Simulation summary

cubic ScMgZnAl (F-43m, no. 216); r²SCAN; states at the Fermi level 0.25 per eV per atom
tetragonal BaNb2As2 (I4/mmm, no. 139); r²SCAN; states at the Fermi level 0.44 per eV per atom
orthorhombic CaRu2Ge2 (Fddd, no. 70); r²SCAN; states at the Fermi level 0.20 per eV per atom
tetragonal LaPtP (I4_1md, no. 109); r²SCAN; states at the Fermi level 0.41 per eV per atom